According to ωB97M-V//ωB97X-D3(BJ), the gas-phase reaction H2O + Si(OCH3)(OSiH3)3 → Si(OH)(OSiH3)3 + CH3OH (second reactant: a molecular model of a methoxy group; surface modeled: silica) (remark: not checked against measurements) has an enthalpy barrier at 298 K with respect to the free reactants on the singlet potential energy surface of 275.0 kJ/mol.
According to PBEsol + Kubo-Greenwood, antisite disorder in cubic Mo3Si [#223] (LRO parameter 0.50, ordered = 1, random = 0, no phonons, orientation-averaged) (remark: not checked against measurements) has a ρ0 of 101 μΩ cm.
At the rev-vdW-DF2 level, Al(CH3CH(CH2)CH3)I2/Al3Sc(111) (Al/Sc-terminated) (remark: this method missed its lab check; some starts fell apart, so it may be short-lived) shows an adsorption energy (negative values indicate binding) of -2.45 eV and a ΔE_form (ref. Al(s), CH4(g), HI(g), H2(g)) of -1.85 eV.
According to LAK on r2SCAN geometries, a Zn atom (bonded to 4 O; 2.27 Å from the defect) at an O vacancy holding one H (charge +1; as H on metal; the missing O was bonded to 1 Ga and 2 Zn; nearest metals Ga at 1.7 Å, Zn at 2.2 Å, Zn at 2.3 Å, Ga at 3.2 Å and Ga at 3.4 Å) in amorphous InGaZnO4 (remark: such values missed their lab check; a learned potential made the glass; the sign means little, as η is near 1) has a QCC C_Q for Zn-67 of 41.1 MHz.
At the CCSD(T)//PBE0-D3(BJ) level, the gas-phase reaction GaCl2(OCH2CF3) → GaCl2 + OCH2CF3 (remark: not checked against measurements) shows a BDE at 298 K of 382.5 kJ/mol.
According to ωB97M-V//ωB97X-D3(BJ), the gas-phase dissociation TaCl4(NMe2) → TaCl3(NMe2) + Cl (remark: not checked against measurements) has a ΔE_diss(0 K) of 3.71 eV.
According to r²SCAN, F trapped at a vacancy of Si in orthorhombic TiSi2 [#63] (lowest-energy V_Si site, F coordination: 3 Ti + 3 Si, incl. E_f(V_Si), μ_F from HF with H2 released, μ_Si from pure Si) (remark: not checked against measurements) has a heat of solution without zero-point correction of 1.49 eV and a ZPE-corrected solution energy of 1.43 eV.
According to r²SCAN, O vacancy with added Cl near the amorphous HfO2/amorphous In2O3 interface (z = 1.0 Å into amorphous HfO2, with z = 0 at interface 1) (remark: one site in one model; a lower structure may be missing; includes a wider rearrangement of the stack; not checked against measurements) has an energy gain on capture of a free Cl atom (positive if bound), Fermi level at the a-In2O3 valence band maximum of 1.89 eV.
According to ωB97M-V/SMD//B3LYP-D4 with 12 explicit outer waters plus a DLPNO-CCSD(T) correction found without them, [Zr(OH)4(H2O)2](aq) + HNO2(aq) = [Zr(NO2)(OH)3(H2O)2](aq) + H2O (ligand, in any protonation state: nitrite) (remark: not checked against measurements, and ωB97M-V/SMD's mean absolute error on binding constants is 1.8 log units) has a log K value for the reaction at 25 °C of 4.0.
According to HSE06 on r2SCAN geometries, an O atom (bonded to 2 Ga and 1 Zn; 3.58 Å from the defect) at interstitial H (charge -1; as a hydroxyl; nearest metals Ga at 2.4 Å, Zn at 2.5 Å, Zn at 2.5 Å, Zn at 2.7 Å and Ga at 2.7 Å) in a-InGaZnO (In:Ga:Zn = 1:3:2) (remark: such values missed their lab check; a learned potential made the glass; metals trap two of the electrons, and in HSE06 such forms are almost never as stable as charge +1; includes a lasting rearrangement of the glass) has a ¹⁷O quadrupole coupling C_Q (eQV_zz/h) of 5.22 MHz.
According to rev-vdW-DF2, the H-transfer step from adsorbed CH2CCHCH to the Ru(10-15) surface, CH2CCHCH* → CHCHCCH* + H* (remark: not checked against measurements) has a ΔEr (each adsorbed species calculated separately) of -0.29 eV.
According to r²SCAN, C trapped at a vacancy in cubic Cu [#225] (nearest neighbors of C: 5 Cu) has a nearest C–Cu separation of 1.90 Å and an off-centre distance of carbon from the closest ideal copper site (vacated) of 1.51 Å.
According to optB86b-vdW on r2SCAN geometries, Au migration by the vacancy mechanism in MoSi2 [I4/mmm] (on Mo's site, paired with a vacancy of Mo, rich limits set by the pure elements or spontaneous vacancies, ignoring other compounds) (remark: the same calculation in r2SCAN missed its lab check; may not be converged with the cell's size; an upper bound; diffusion in real samples may be far faster) has a Mo-rich activation energy for diffusion via equilibrium vacancies of 9.13 eV and a Si-rich activation energy for diffusion via equilibrium vacancies of 7.76 eV.
According to RPBE + a wind-force scattering model, the jump of one host Zr atom into a neighboring Zr vacancy in tetragonal Zr2Si [#140] (hop length 3.17 Å, hop vector (0.18, 0.18, -0.5) in units of the lattice vectors a, b, c) (remark: the same calculation in r2SCAN missed its lab check; not relaxed in its magnetic state; its sign is often wrong in transition metals) has a K (= Z*w·ρ, j ∥ jump direction, negative along the electron flow) of 482 μΩ cm.
At the optB86b-vdW on r2SCAN geometries level, zinc at an interstitial site (Zn_i) in cubic WN [#221] (remark: not checked against measurements) shows a solution energy of Zn relative to bulk Zn of 1.64 eV.
According to rev-vdW-DF2, Ta(NH2)I3* → Ta(HI)(NH)I2* on the N-terminated ε-TaN(10-11) surface (remark: this method missed its lab check; the barrier may be far too high, as the path may not begin at the reactant's lowest pose; only an estimate, as no saddle converged) has an activation energy from the adsorbed reactant of 1.74 eV.
At the ωB97X-D3(BJ) level, the gas-phase Rh(CH2CHCH2)(CO)2 + HI → RhH(CH2CHCH2)I(CO)2 oxidative addition transition state (S = 0 pathway) shows a breaking I–H bond length of 1.86 Å, a Mayer bond order of the breaking I–H bond of 0.52, a r_Rh–I (forming bond) of 2.84 Å, a Mayer's bond order for the nascent rhodium-iodine bond of 0.56, a r_Rh–H (forming bond) of 1.67 Å and a Mayer's bond order for the nascent rhodium-hydrogen bond of 0.43.
At the PBE0-D3(BJ)/SMD//B3LYP-D4 with 12 explicit outer waters level, the aqueous equilibrium [RuF5(H2O)]²⁻ + F⁻ ⇌ [RuF6]³⁻ + H2O (remark: the same calculation in ωB97M-V/SMD missed its lab check; the method's mean absolute error on like measurements is 2.2 log units) shows a binding constant expressed as log10 K at 25 °C of -5.7.
According to ωB97M-V/SMD//B3LYP-D4, the second intermediate in the aqueous cleavage of the Ge-Si bond of Ge(OSiH3)2(SiH3)-SiH3 (a cluster model of SiGe under its native oxide) by HF2⁻ (3 further explicit waters, etchant at 1 mol/L, associative path; at this point: with the bond broken and a new group on the center) has a central Ge atomic charge (IAO) of 1.34 e, a leaving Si atom charge (IAO) of -0.26 e and a Ge-F WBO (newly formed bond) of 0.57.
According to HSE06, Ga on Al's site next to a vacancy of N in wurtzite AlN [P63mc] (in its lowest form at each charge) (remark: not checked against measurements) has a P_min (q = -1, EF at VBM), lowest principal value of the elastic dipole tensor Pij (P > 0 for expansion) of -1.7 eV, a middle eigenvalue of the elastic dipole tensor, charge state -1, EF at the valence band maximum (positive for lattice expansion) of 0.2 eV and a P_max(q = -1, EF = E_VBM), largest eigenvalue of the elastic dipole tensor (positive = expansion) of 10.8 eV.
At the rev-vdW-DF2 level, the reaction acac* → CH3C(CH)O* + CH3CO* on Ni/Si-terminated NiSi(111) (acac: acetylacetonate) (remark: the barrier may be too low, as DFT didn't follow the whole path) shows a transition-state C–C bond length for the bond being broken of 2.30 Å, a magnitude of the imaginary vibrational wavenumber at the saddle point, slab kept rigid of 152 cm⁻¹, a net charge on the adsorbate at the saddle point (Bader partitioning) of -2.37 e and a zero-point energy correction to the forward activation energy of -0.06 eV.
According to transition-state theory on optB88-vdW//r2SCAN+rVV10, bis(ethylbenzene)molybdenum adsorbed on a full inhibitor layer of butylphosphonic acid (bound by BuPO3H2 + OH* → PC4H10O3* + H2O; 5.4 per nm²) on amorphous Al2O3 with 7.2 OH per nm² (1.11 nm² cell) (remark: not checked against measurements; crowded by its periodic images; one patch of a glass that a learned potential made; the reference layer relaxed to a lower form; the slab has a lower form; with estimated vibrations) has an Arrhenius Ea for molecular desorption at 250 °C of 0.99 eV, a log10 of the rate constant for non-dissociative desorption in s⁻¹ at 150 °C of 6.7, a log10 of the rate constant for non-dissociative desorption in s⁻¹ at 250 °C of 8.9 and a log10 of the rate constant for non-dissociative desorption in s⁻¹ at 350 °C of 10.4.
According to transition-state theory on r2SCAN+rVV10, the reaction O-[C3H9Si]* + Hf(NMe2)4 → O-Hf(NMe2)3* + [C3H9Si]NMe2 (Hf(NMe2)4 = tetrakis(dimethylamido)hafnium) at a full inhibitor layer of (dimethylamino)trimethylsilane (bound by SiMe3(NMe2) + H* → SiC3H9* + C2H7N; 2.0 per nm²) on β-Si3N4(0001) with 6.0 OH and 6.0 NH per nm² (1.50 nm² cell, gas at 10 Pa) (remark: not checked against measurements; from a constrained structure, not a true saddle; the slab has a lower form; with estimated vibrations) has a lg(A/s⁻¹) for the forward reaction of the adsorbed reactant, T = 250 °C of 12.4 and a log10 of the rate constant from the adsorbed state in s⁻¹ at 250 °C of -9.7.
At the B2GP-PLYP-D3(BJ)//ωB97X-D3(BJ) level, the gas-phase ion-pair formation e⁻ + Ru(C2Me2)(CO)3 → Ru(CO)3⁻ + MeC≡CMe⁺ + e⁻ (C2Me2: 2-butyne) (remark: not checked against measurements) shows a minimum energy thermochemically required for the reaction at 0 K of 9.39 eV.
At the r2SCAN+rVV10 level, a single Ag_ad on TiN(111) + 1 ML O (adlayer at the next N lattice positions) (remark: an idealized termination) shows a shortest interatomic distance to O at the top of the lowest hopping barrier of 2.29 Å, a height above the topmost atom of the clean surface at the saddle point of the lowest-barrier hop of 1.80 Å, a Bader charge at the transition state of the lowest-barrier hop of 0.72 e and an adatom local spin magnetic moment, magnitude, by Hirshfeld analysis at the saddle of the minimum-barrier hop of 0.00 μB.
At the rev-vdW-DF2 level, NH2 adsorbed on Al/Rh-terminated RhAl(110) (slab area 1.01 × 10⁻¹⁴ cm² per cell) shows a work function Φ at 7.9 nm⁻² of 3.08 eV, a q_Bader per adsorbate (average, 7.9 nm⁻²) of -0.66 e, a work function Φ at 8.9 nm⁻² of 2.92 eV, a q_Bader per adsorbate (average, 8.9 nm⁻²) of -0.66 e, a work function Φ at 9.9 nm⁻² of 3.09 eV and a q_Bader per adsorbate (average, 9.9 nm⁻²) of -0.66 e.
According to PBE0-D3(BJ), the gas-phase reaction Si2H6 → SiH(SiH3) + H2 has an absolute wavenumber of the transition state's imaginary normal mode of 949 cm⁻¹, a shortest Si-H distance in the transition state (breaking bond) of 1.549 Å, a longest Si-H distance in the transition state (breaking bond) of 1.635 Å and a d(H-H) of the forming bond in the transition state of 1.110 Å.
At the PBEsol + Landauer transport level, the Cl-decorated 52.2° Σ75 (3 -4 0)/(2 -11 10) asymmetric GB of CsCl-structured RuAl (lowest-lying configuration found, 3.0 solute atoms nm⁻²) (remark: the same calculation in r2SCAN missed its lab check on pure metals' clean boundaries; the solute changed the boundary's structure; a lower structure may exist) shows a RA_doped − RA_clean of 0.57 fΩ m², a specific resistance of 1.85 fΩ m², an average probability that an electron coming from the (3 -4 0) grain is reflected of 71.5 %, an average probability that an electron coming from the (2 -11 10) grain is reflected of 71.6 % and a Landauer–Büttiker conductance per unit area of 0.3878 ×10¹⁵ S/m².
According to B3LYP-D4/C-PCM with no outer waters, the aqueous [TiO(C2H3O2)(OH)2(H2O)2]⁻ ion (distorted octahedral, singlet, ligand bound by 1 carboxyl O; ligand, in any protonation state: acetate) has a bond distance d(O–H) for the H with the most positive atomic charge of 0.970 Å, a ZPE of 337.0 kJ/mol and a number of atoms coordinated to Ti of 6.
According to r2SCAN+rVV10, one Ti atom on free-standing graphene with a six-atom hole (one ring) (remark: this method missed its lab check) has a maximum binding energy over all sites, relative to the free atom (positive = bound) of 8.03 eV, an energy relative to bulk Ti at its deepest site of -3.15 eV and a relative energy of the deepest site (zero: adatom on pristine sheet) of -6.53 eV.
At the PBEsol ΔSCF on r2SCAN+rVV10 geometries level, an O atom (bonded to C, and to 2 Mo of the surface) of intact adsorbed MeCHO on bare Mo(110) (coverage 0.89 per nm²) shows an O 1s core-level binding energy (CLBE, Fermi-level reference, aligned to one measured peak) of 531.43 eV.
According to r2SCAN on HSE06 geometries, a defect pair of hydrogen at an interstitial site and germanium-site boron (H_i–B_Ge) in zincblende SiGe (an ordered alloy, charge -1, spin 1/2, about C3v symmetry, nucleus: Si with 1 B at 2.05 Å and 3 Ge at 2.40 to 2.44 Å, 4.05 Å from the atom with the most spin, mean of 3 alike) (remark: this charge is never the stable one; probably depends on the cell's size) has a Voronoi spin population of the atom of 0.009 electrons.